DFT results

Task: estimate the PBEsol+U result for orthorhombic CeTh₂O₆(001) in Immm, no. 71 (d_slab = 17.5 Å) (remark: doubtful: it includes the strain energy of another functional's geometry).
Answer: surface energy σ 1.3 J/m2

Q: What does DFT (PBEsol) give for D019 AlZr₃?
A: The average DOS within approximately ±0.2 eV of the Fermi level is 0.810 states/eV per atom.

Task: estimate the PET-OMat-S+D3(BJ) (machine-learned potential) result for the neutral point defect V_{Mg} (site 2 of 2) in rhombohedral Mg₂GeHfO₆ in R3, no. 146 (40-atom cell, chemical potentials of the pure elements).
Answer: defect formation enthalpy ΔHf 8.7 eV

Task: estimate the PBE+D3(BJ) result for orthorhombic Mg₃CdSe₂Te₂ in Cmm2, no. 35.
Answer: reciprocal of the direction-averaged inverse hole effective mass 0.326 m0

Task: estimate the DFT (PBE) result for the neutral point defect V_{C} in trigonal ZrHf₂CN₂ in P3̄m1, no. 164 (24-atom cell, chemical potentials of the pure elements).
Answer: defect formation enthalpy ΔHf 2.0 eV

Q: What does DFT-LDA give for the (110) surface of SnSSe in I41md (5.3 Å film)?
A: The calculated minimum direct band gap is 1.098 eV.

Task: estimate the DFT (PBEsol) result for a neutral Li interstitial in InGaS3 in R32 (30-atom cell, from the pure elements).
Answer: defect formation enthalpy ΔHf -1.1 eV

Task: estimate the DFT (PBE) result for the (111) surface of Al3Co in Pm-3m (8.6 Å film).
Answer: workfunction 4.3 eV

When bulk SiC (3C, F-43m) is measured, the smallest direct gap is 6.0 eV (298 K).
Task: estimate the SCAN result for zinc-blende carborundum(110) (4.6 Å film with H-terminated surfaces).
Answer: calculated minimum direct band gap 3.284 eV

Q: What does DFT (r2SCAN) give for V6SiAs in Pm-3 (remark: doubtful)?
A: The average DOS within approximately ±0.4 eV of the Fermi level is 0.840 states/eV per atom.

Task: estimate the PBE+D3(BJ) result for an isolated sheet of hexagonal NbSe₂ (niobium(IV) selenide) in P6₃/mmc, no. 194 (4L).
Answer: cleavage energy Ecl 0.6 J/m2

Q: What does DFT (PBEsol) give for monoclinic Ga₆P₅As(100) in C2, no. 5 (d_slab = 17.6 Å) (remark: doubtful: it includes the strain energy of another functional's geometry)?
A: The surface energy σ is 0.9 J/m2.

Q: What does DFT (r2SCAN) give for monoclinic LiAsSe₂(110) in C2/m, no. 12 (d_slab = 10.8 Å) (remark: doubtful: the cells may differ in a second way, such as a distortion that only some of them made, so their differences needn't come from the stated change)?
A: The CBM depth below vacuum is 4.3 eV.

Q: What does PW91 give for the (010) surface of BaPSe3 in P21/c (8.1 Å film)?
A: The ionization potential is 4.5 eV.

Task: estimate the DFT (r2SCAN) result for hexagonal Sn₃Si₃N₈ in P6̄, no. 174.
Answer: calculated largest energy gap near the Fermi level 1.905 eV and calculated energy separation between the highest filled and lowest empty states 1.905 eV

Task: estimate the DFT (PBEsol) result for orthorhombic W₂NbHfO₈ in Pmmm, no. 47.
Answer: formation energy from the elements -2.4 eV atom⁻¹